[transition-state theory on RPBE//r²SCAN+rVV10] Si(100)-(2×1):Br with one Br per dimer atom, etch step (*Si)2(*SiBr)SiBr + HCl(g) → (*Si)2SiBrCl + *SiHBr (HCl breaking the Si-Si dimer bond), periodic slab with a lateral area of 1.18 nm² (remark: r2SCAN+rVV10 missed its lab check on barriers): log10 of the rate of crossing the barrier in s⁻¹ (from the gas at 1 Torr, per free site, 25 °C) = -43.3, log10 of the rate of crossing the barrier in s⁻¹ (from the gas at 1 Torr, per free site, 250 °C) = -23.6, log10 of the rate of crossing the barrier in s⁻¹ (from the gas at 1 Torr, per free site, 600 °C) = -13.0
[transition-state theory on HSE06-D3(BJ)//r²SCAN+rVV10 with a CCSD(T) cluster correction] hydroxylated α-quartz SiO2(0001) (9.7 geminal silanols/nm²), etch step (*O)SiF3 + Cl2(g) → *OCl + SiClF3(g) (Cl2 breaking the last Si-O back bond; once the site has reacted with 1 HF), periodic slab with a lateral area of 1.44 nm² (remark: r2SCAN+rVV10 missed its lab check on barriers; a lower path may exist): log10 of the rate of crossing the barrier in s⁻¹ (from the gas at 1 Torr, per free site, 25 °C) = -56.3, log10 of the rate of crossing the barrier in s⁻¹ (from the gas at 1 Torr, per free site, 250 °C) = -31.4, log10 of the rate of crossing the barrier in s⁻¹ (from the gas at 1 Torr, per free site, 600 °C) = -18.0, log10 of the rate constant of crossing the barrier in s⁻¹ (from the adsorbed state, 25 °C) = -49.4, log10 of the rate constant of crossing the barrier in s⁻¹ (from the adsorbed state, 250 °C) = -23.5